Simulation summary

With r2SCAN+rVV10, we obtain for a (1 1 2) slab of sodium tetrafluorobromate (NaBrF4) in I4/mcm a surface energy of 0.30 J/m².
With r²SCAN, we obtain for LaPN2 in C2/c a lattice thermal conductivity along the a axis at room temperature from the Boltzmann transport equation with r2SCAN of 5.23 W m-1 K-1, a lattice contribution to the thermal conductivity along b at room temperature (Boltzmann transport, r2SCAN meta-GGA) of 4.20 W m-1 K-1, a c-axis lattice thermal conductivity at room temperature from the Boltzmann transport equation with r2SCAN of 5.94 W m-1 K-1, a thermal-conductivity-weighted median phonon mean free path at room temperature from r2SCAN BTE calculations of 26.5 nm, an isotropic average of the lattice thermal conductivity tensor at room temperature without isotopic disorder (phonon Boltzmann equation, r2SCAN meta-GGA) of 4.85 W m-1 K-1 and a four-phonon contribution to the total scattering rate of heat-carrying phonons at room temperature (BTE, r2SCAN) of 21.5 %.
With r²SCAN, we obtain for a (2 0 -1) slab of Sc4ZrO in C2/c an electron work function of 3.86 eV.
With r²SCAN, we obtain for yttrium cobaltite (YCoO3) in Pnma a formation energy per atom of -2.61 eV per atom.
With PBE0, of the electrons alone, at long wavelengths, we obtain for ZrSnO4 in Cmmm a linear birefringence of 0.134 and a refractive index n of 2.013.
Calculations on silicon disulfide (SiS2) in Fd-3m with HSE06 yield a calculated band gap of 1.88 eV.
With r²SCAN, we obtain for yttrium calcium oxyborate (Ca4YO(BO3)3) in Cm a density ρ of 3.29 g/cm3, a decomposition energy (negative if stable) of 2 meV/atom and a cohesive energy per atom of 6.54 eV per atom. As measured, it has a density of 3.31 g/cm³ (single crystal).
With r2SCAN+rVV10, we obtain for MgZn2Te3 in Cc a direction-averaged CLTE at room temperature (full QHA with r2SCAN) of 7.2 10⁻⁶/K, a fraction of the positive contribution to thermal expansion canceled by modes with negative Grüneisen parameters at room temperature (r2SCAN) of 28 % and a (∂T/∂P)_S at room temperature (r2SCAN+vdW) of 4.73 K/GPa.